Relaxed structures from a DFT study of interstitial Al at the Si core of the Lomer edge dislocation in SiC (F-43m)

They can include metastable forms and reference structures, such as a clean host or a free molecule. Learned potentials proposed many of the starting structures, and made any amorphous part.

The defect in the dipole's cell (AlC280Si280, charge -3), relaxed in r2SCAN:
561
Lattice="15.3561 -15.482 -1.5404 15.3562 15.482 1.5401 0 0 12.3218" pbc="T T T"
Si 15.294 -13.822 0
C 16.937 -12.732 0
C 13.901 -12.649 -0.001
Si 18.828 -9.451 0.001
Si 15.746 -9.391 -0.001
Si 12.737 -9.31 -0.001
Si 9.731 -9.198 -0.001
C 20.443 -8.374 0.004
C 14.274 -8.255 -0.001
C 17.314 -8.305 0
C 8.192 -8.183 -0.001
C 11.271 -8.196 -0.001
Si 6.654 -5.148 -0.001
Si 9.73 -5.143 0
Si 12.737 -5.052 0
Si 15.742 -4.985 -0.001
Si 18.832 -4.959 -0.001
Si 21.97 -4.897 -0.001
Si 25.115 -4.891 -0.003
C 8.193 -4.162 0.002
C 5.169 -4.068 -0.007
C 11.198 -4.036 0.002
C 14.175 -3.9 -0.002
C 17.228 -3.863 -0.001
C 20.348 -3.799 -0.001
C 26.74 -3.794 -0.003
C 23.543 -3.701 -0.002
Si 7.011 -1.04 -0.019
Si 9.327 -1.005 0.002
Si 4.161 -0.688 -0.011
Si 12.207 -0.66 -0.001
Si 1.11 -0.588 0.001
Si 15.267 -0.581 -0.001
Si 18.367 -0.522 -0.001
Si 28.719 -0.519 -0.001
Si 21.555 -0.375 -0.001
Si 25.527 -0.371 -0.001
C 15.02 -14.915 1.538
Si 14.063 -11.561 1.539
Si 17.104 -11.636 1.538
C 18.748 -10.557 1.55
C 15.652 -10.483 1.54
C 12.671 -10.366 1.539
Si 8.192 -7.168 1.54
Si 11.273 -7.171 1.54
Si 14.287 -7.182 1.54
Si 17.33 -7.191 1.54
Si 20.445 -7.217 1.54
Si 23.553 -7.215 1.538
C 6.645 -6.163 1.541
C 9.737 -6.16 1.542
C 12.776 -6.101 1.542
C 15.792 -6.079 1.54
C 18.876 -6.085 1.54
C 21.995 -6.049 1.539
Si 8.188 -3.144 1.541
Si 5.224 -3.022 1.528
Si 11.119 -2.979 1.542
Si 14.052 -2.81 1.537
Si 17.11 -2.755 1.538
Si 20.263 -2.668 1.54
Si 26.818 -2.669 1.537
Si 23.537 -2.54 1.539
C 6.746 -2.059 1.518
C 9.597 -2.003 1.55
C 3.865 -1.808 1.51
C 12.464 -1.749 1.536
C 15.486 -1.67 1.537
C 18.579 -1.616 1.539
C 28.506 -1.616 1.538
C 21.782 -1.485 1.539
C 25.303 -1.483 1.538
Si 10.19 1.481 1.539
Si 3.028 1.595 1.544
Si 13.361 1.61 1.539
Si 16.436 1.667 1.539
Si 19.445 1.761 1.539
Si 27.639 1.76 1.539
Si 22.255 2.085 1.539
Si 24.831 2.086 1.539
C 4.686 2.677 1.543
C 11.659 2.674 1.537
C 14.797 2.765 1.537
C 17.833 2.835 1.538
C 20.708 3.053 1.539
C 26.381 3.054 1.539
C 23.545 3.325 1.539
Si 6.641 5.912 1.546
Si 9.8 5.974 1.524
Si 12.928 6.054 1.533
Si 15.995 6.091 1.537
Si 19.002 6.169 1.539
Si 22.008 6.283 1.539
C 8.203 7.1 1.539
C 11.33 7.153 1.528
C 14.434 7.188 1.535
C 17.464 7.224 1.538
C 20.469 7.284 1.539
Si 18.988 10.407 1.535
Si 12.904 10.533 1.536
Si 15.985 10.485 1.534
C 14.504 11.619 1.536
C 17.544 11.556 1.53
Al 6.219 1.411 1.556
C 8.361 2.437 1.578
Si 15.267 -13.827 3.078
C 16.895 -12.73 3.08
C 13.886 -12.648 3.08
Si 15.746 -9.391 3.08
Si 18.829 -9.446 3.08
Si 12.736 -9.31 3.079
Si 9.73 -9.198 3.079
C 20.445 -8.372 3.08
C 14.274 -8.255 3.08
C 17.314 -8.303 3.083
C 8.192 -8.183 3.08
C 11.27 -8.197 3.08
Si 6.651 -5.143 3.08
Si 9.725 -5.137 3.081
Si 12.731 -5.046 3.082
Si 15.74 -4.983 3.08
Si 18.832 -4.958 3.08
Si 21.97 -4.896 3.079
Si 25.115 -4.89 3.079
C 8.187 -4.153 3.081
C 5.169 -4.055 3.079
C 11.189 -4.026 3.084
C 14.171 -3.897 3.079
C 17.227 -3.863 3.079
C 20.348 -3.799 3.08
C 26.738 -3.794 3.078
C 23.542 -3.701 3.079
Si 6.952 -1.043 3.06
Si 9.302 -0.942 3.087
Si 4.051 -0.759 3.054
Si 12.231 -0.662 3.07
Si 1.072 -0.598 3.077
Si 15.279 -0.582 3.077
Si 18.373 -0.523 3.079
Si 28.704 -0.522 3.078
Si 21.555 -0.374 3.079
Si 25.523 -0.371 3.079
C 5.633 0.2 3.062
C 10.558 0.403 3.066
C 2.707 0.482 3.076
C 13.625 0.52 3.077
C 16.694 0.577 3.078
C 19.775 0.675 3.078
C 27.306 0.674 3.079
C 22.725 1.069 3.079
C 24.359 1.07 3.079
Si 4.875 3.725 3.069
Si 8.368 3.651 3.054
Si 11.556 3.786 3.074
Si 14.651 3.856 3.078
Si 17.677 3.919 3.079
Si 20.617 4.103 3.08
Si 26.475 4.105 3.079
Si 23.546 4.291 3.079
C 6.634 4.737 3.094
C 9.882 4.86 3.062
C 13.029 4.95 3.074
C 16.097 5.005 3.077
C 19.069 5.116 3.079
C 22.02 5.277 3.079
C 25.073 5.277 3.079
Si 11.311 8.291 3.075
Si 14.411 8.294 3.076
Si 17.447 8.29 3.078
Si 20.464 8.306 3.08
C 9.748 9.442 3.078
C 12.87 9.414 3.076
C 15.942 9.399 3.076
C 18.955 9.367 3.079
Si 17.652 12.636 3.065
Si 14.614 12.719 3.077
C 16.232 13.797 3.075
C 15.024 -14.914 4.621
Si 14.065 -11.561 4.619
Si 17.106 -11.637 4.618
C 18.755 -10.568 4.62
C 15.655 -10.484 4.621
C 12.673 -10.366 4.62
Si 8.191 -7.169 4.619
Si 11.273 -7.172 4.619
Si 14.287 -7.182 4.62
Si 17.329 -7.19 4.621
Si 20.445 -7.216 4.618
Si 23.552 -7.214 4.619
C 6.644 -6.163 4.619
C 9.736 -6.16 4.619
C 12.776 -6.102 4.619
C 15.791 -6.078 4.62
C 18.876 -6.085 4.62
C 21.994 -6.049 4.62
Si 8.183 -3.143 4.621
Si 5.225 -3.014 4.622
Si 11.105 -2.964 4.618
Si 14.05 -2.808 4.619
Si 17.11 -2.755 4.62
Si 20.263 -2.668 4.62
Si 26.814 -2.67 4.619
Si 23.536 -2.54 4.62
C 6.757 -2.046 4.628
C 9.57 -1.979 4.618
C 3.853 -1.811 4.627
C 12.458 -1.742 4.618
C 15.485 -1.67 4.619
C 18.58 -1.616 4.62
C 28.5 -1.618 4.619
C 21.782 -1.485 4.62
C 25.3 -1.483 4.619
Si 7.961 1.061 4.601
Si 5.749 1.191 4.608
Si 10.405 1.501 4.62
Si 2.927 1.567 4.616
Si 13.43 1.612 4.618
Si 16.459 1.668 4.619
Si 19.454 1.761 4.619
Si 27.63 1.759 4.619
Si 22.257 2.085 4.62
Si 24.829 2.086 4.619
C 4.605 2.629 4.621
C 8.805 2.653 4.616
C 11.806 2.687 4.618
C 14.847 2.767 4.618
C 17.851 2.836 4.619
C 20.714 3.054 4.62
C 26.377 3.055 4.619
C 23.545 3.325 4.619
Si 6.645 5.918 4.614
Si 9.807 5.978 4.618
Si 12.934 6.055 4.618
Si 16 6.092 4.619
Si 19.003 6.17 4.619
Si 22.008 6.283 4.62
C 8.208 7.102 4.619
C 11.335 7.154 4.62
C 14.438 7.191 4.619
C 17.467 7.226 4.619
C 20.469 7.285 4.62
Si 18.987 10.414 4.619
Si 12.902 10.532 4.618
Si 15.984 10.486 4.617
C 14.5 11.617 4.618
C 17.542 11.56 4.615
Si 4.888 3.73 6.149
C 6.628 4.74 6.139
Si 15.293 -13.826 6.159
C 16.945 -12.729 6.16
C 13.904 -12.649 6.16
Si 18.83 -9.451 6.158
Si 15.747 -9.391 6.16
Si 12.737 -9.31 6.159
Si 9.73 -9.198 6.159
C 20.443 -8.374 6.156
C 14.275 -8.255 6.16
C 17.316 -8.307 6.16
C 8.191 -8.184 6.159
C 11.271 -8.197 6.159
Si 6.652 -5.146 6.159
Si 9.727 -5.14 6.158
Si 12.732 -5.047 6.156
Si 15.74 -4.983 6.16
Si 18.832 -4.958 6.16
Si 21.97 -4.897 6.16
Si 25.113 -4.891 6.161
C 8.19 -4.158 6.158
C 5.169 -4.06 6.162
C 11.19 -4.028 6.153
C 14.172 -3.897 6.159
C 17.228 -3.863 6.16
C 20.348 -3.799 6.16
C 26.737 -3.794 6.16
C 23.541 -3.701 6.16
Si 6.979 -1.044 6.186
Si 9.31 -0.95 6.153
Si 4.055 -0.758 6.192
Si 12.235 -0.666 6.167
Si 1.07 -0.603 6.16
Si 15.28 -0.583 6.161
Si 18.373 -0.523 6.16
Si 28.704 -0.523 6.16
Si 21.556 -0.375 6.16
Si 25.522 -0.372 6.16
C 5.67 0.245 6.233
C 10.561 0.396 6.171
C 2.714 0.481 6.164
C 13.625 0.519 6.159
C 16.694 0.577 6.159
C 19.774 0.675 6.16
C 27.307 0.675 6.16
C 22.725 1.069 6.16
C 24.359 1.07 6.16
Si 8.34 3.648 6.168
Si 11.549 3.784 6.161
Si 14.648 3.856 6.158
Si 17.676 3.919 6.158
Si 20.617 4.103 6.16
Si 26.475 4.105 6.159
Si 23.545 4.29 6.16
C 9.869 4.848 6.178
C 13.024 4.948 6.163
C 16.094 5.005 6.16
C 19.068 5.116 6.16
C 22.02 5.277 6.16
C 25.074 5.277 6.16
Si 11.31 8.291 6.163
Si 14.41 8.294 6.16
Si 17.445 8.29 6.16
Si 20.463 8.306 6.16
C 9.746 9.442 6.16
C 12.868 9.414 6.161
C 15.941 9.4 6.16
C 18.953 9.368 6.16
Si 17.643 12.63 6.163
Si 14.607 12.716 6.159
C 16.222 13.793 6.159
C 15.051 -14.909 7.701
Si 14.07 -11.561 7.7
Si 17.117 -11.635 7.701
C 18.755 -10.567 7.699
C 15.66 -10.486 7.7
C 12.675 -10.367 7.7
Si 8.193 -7.17 7.699
Si 11.275 -7.173 7.698
Si 14.288 -7.182 7.699
Si 17.329 -7.191 7.7
Si 20.445 -7.217 7.7
Si 23.547 -7.217 7.701
C 6.645 -6.166 7.698
C 9.739 -6.163 7.697
C 12.777 -6.101 7.697
C 15.792 -6.078 7.699
C 18.876 -6.086 7.7
C 21.992 -6.049 7.7
Si 8.193 -3.151 7.697
Si 5.227 -3.03 7.71
Si 11.123 -2.985 7.697
Si 14.054 -2.812 7.702
Si 17.111 -2.756 7.701
Si 20.263 -2.668 7.701
Si 26.816 -2.669 7.7
Si 23.536 -2.54 7.7
C 6.747 -2.064 7.717
C 9.603 -2.01 7.69
C 3.868 -1.812 7.725
C 12.466 -1.751 7.703
C 15.487 -1.671 7.701
C 18.579 -1.616 7.701
C 28.506 -1.616 7.701
C 21.782 -1.485 7.701
C 25.303 -1.482 7.7
Si 6.117 1.374 7.685
Si 10.193 1.453 7.699
Si 3.004 1.575 7.696
Si 13.359 1.605 7.697
Si 16.434 1.666 7.699
Si 19.444 1.761 7.7
Si 27.64 1.759 7.699
Si 22.255 2.085 7.7
Si 24.831 2.086 7.699
C 8.276 2.423 7.661
C 4.738 2.643 7.697
C 11.643 2.672 7.699
C 14.791 2.765 7.699
C 17.831 2.835 7.699
C 20.708 3.053 7.7
C 26.382 3.054 7.7
C 23.545 3.325 7.7
Si 6.638 5.916 7.694
Si 9.794 5.969 7.712
Si 12.925 6.053 7.704
Si 15.994 6.092 7.7
Si 19 6.169 7.7
Si 22.007 6.283 7.7
C 8.2 7.099 7.699
C 11.325 7.15 7.708
C 14.432 7.189 7.702
C 17.463 7.224 7.7
C 20.468 7.284 7.7
Si 18.986 10.41 7.701
Si 12.901 10.532 7.702
Si 15.981 10.483 7.703
C 14.5 11.617 7.702
C 17.539 11.555 7.707
Si 15.305 -13.822 9.242
C 16.957 -12.728 9.24
C 13.91 -12.649 9.24
Si 15.747 -9.392 9.24
Si 18.827 -9.448 9.24
Si 12.738 -9.31 9.24
Si 9.731 -9.198 9.24
C 20.439 -8.372 9.241
C 14.275 -8.255 9.239
C 17.314 -8.304 9.238
C 8.192 -8.184 9.239
C 11.271 -8.197 9.239
Si 6.655 -5.151 9.239
Si 9.733 -5.146 9.237
Si 12.738 -5.053 9.239
Si 15.742 -4.985 9.241
Si 18.833 -4.959 9.241
Si 21.969 -4.897 9.241
Si 25.113 -4.891 9.24
C 8.196 -4.167 9.234
C 5.168 -4.072 9.244
C 11.2 -4.038 9.238
C 14.175 -3.9 9.241
C 17.229 -3.864 9.241
C 20.348 -3.799 9.241
C 26.739 -3.793 9.24
C 23.542 -3.701 9.24
Si 7.025 -1.044 9.242
Si 9.336 -1.013 9.236
Si 4.144 -0.706 9.243
Si 12.212 -0.665 9.24
Si 1.103 -0.594 9.241
Si 15.268 -0.582 9.24
Si 18.368 -0.522 9.241
Si 28.718 -0.52 9.24
Si 21.554 -0.375 9.241
Si 25.527 -0.371 9.24
C 5.861 0.354 9.233
C 10.495 0.391 9.241
C 2.775 0.501 9.241
C 13.596 0.523 9.239
C 16.68 0.58 9.24
C 19.768 0.676 9.24
C 27.319 0.676 9.241
C 22.725 1.069 9.241
C 24.362 1.07 9.24
Si 8.211 3.564 9.235
Si 4.901 3.749 9.243
Si 11.491 3.773 9.24
Si 14.622 3.855 9.239
Si 17.665 3.919 9.239
Si 20.612 4.102 9.24
Si 26.477 4.105 9.24
Si 23.545 4.29 9.24
C 6.602 4.757 9.236
C 9.8 4.789 9.238
C 12.99 4.933 9.239
C 16.078 5 9.239
C 19.061 5.114 9.24
C 22.018 5.276 9.24
C 25.074 5.276 9.24
Si 11.305 8.289 9.244
Si 14.406 8.293 9.242
Si 17.443 8.288 9.241
Si 20.463 8.304 9.24
C 9.743 9.44 9.241
C 12.866 9.414 9.243
C 15.938 9.397 9.243
C 18.952 9.364 9.24
Si 14.612 12.718 9.242
C 16.233 13.796 9.244
Si 17.649 12.63 9.253
C 15.051 -14.909 10.781
Si 14.069 -11.56 10.781
Si 17.116 -11.633 10.784
C 18.749 -10.558 10.774
C 15.657 -10.485 10.78
C 12.674 -10.367 10.78
Si 8.193 -7.17 10.78
Si 11.275 -7.173 10.78
Si 14.289 -7.184 10.78
Si 17.33 -7.192 10.781
Si 20.444 -7.218 10.783
Si 23.548 -7.217 10.78
C 6.647 -6.166 10.78
C 9.739 -6.162 10.78
C 12.779 -6.104 10.78
C 15.794 -6.08 10.781
C 18.876 -6.086 10.782
C 21.993 -6.05 10.781
Si 8.195 -3.164 10.777
Si 5.242 -3.022 10.778
Si 11.125 -2.991 10.781
Si 14.051 -2.81 10.781
Si 17.109 -2.755 10.781
Si 20.262 -2.668 10.781
Si 26.821 -2.668 10.78
Si 23.537 -2.54 10.781
C 6.769 -2.067 10.77
C 9.602 -2.024 10.781
C 3.905 -1.782 10.778
C 12.457 -1.747 10.781
C 15.482 -1.668 10.78
C 18.577 -1.615 10.781
C 28.514 -1.613 10.78
C 21.781 -1.485 10.781
C 25.306 -1.482 10.78
Si 6.184 1.397 10.785
Si 10.155 1.449 10.782
Si 3.033 1.588 10.786
Si 13.342 1.607 10.78
Si 16.426 1.667 10.78
Si 19.441 1.762 10.78
Si 27.645 1.76 10.781
Si 22.254 2.085 10.781
Si 24.832 2.086 10.78
C 8.225 2.405 10.782
C 4.758 2.646 10.78
C 11.618 2.666 10.779
C 14.779 2.765 10.779
C 17.825 2.836 10.779
C 20.706 3.053 10.781
C 26.384 3.053 10.78
C 23.545 3.325 10.78
Si 6.631 5.917 10.786
Si 9.77 5.944 10.78
Si 12.913 6.046 10.779
Si 15.988 6.089 10.779
Si 18.998 6.168 10.78
Si 22.007 6.282 10.78
C 8.194 7.097 10.78
C 11.311 7.136 10.777
C 14.424 7.183 10.779
C 17.459 7.221 10.779
C 20.467 7.283 10.78
Si 18.987 10.405 10.783
Si 12.903 10.534 10.781
Si 15.984 10.484 10.784
C 14.504 11.62 10.782
C 17.544 11.555 10.788
C 5.834 0.317 12.256
C 10.493 0.396 12.321
C 2.774 0.503 12.323
C 13.596 0.523 12.319
C 16.68 0.58 12.319
C 19.768 0.676 12.32
C 27.319 0.676 12.321
C 22.725 1.069 12.321
C 24.362 1.07 12.32
Si 8.235 3.563 12.34
Si 4.888 3.741 12.34
Si 11.498 3.775 12.319
Si 14.625 3.855 12.32
Si 17.666 3.92 12.32
Si 20.613 4.103 12.321
Si 26.477 4.105 12.32
Si 23.545 4.291 12.321
C 6.606 4.753 12.33
C 9.811 4.798 12.316
C 12.995 4.935 12.317
C 16.081 5.001 12.319
C 19.062 5.115 12.321
C 22.018 5.277 12.321
C 25.074 5.277 12.32
Si 11.306 8.289 12.314
Si 14.406 8.292 12.317
Si 17.443 8.286 12.32
Si 20.464 8.304 12.32
C 9.744 9.441 12.319
C 12.867 9.413 12.316
C 15.938 9.394 12.319
C 18.951 9.36 12.32
Si 17.672 12.647 12.319
Si 14.623 12.722 12.321
C 16.251 13.805 12.322
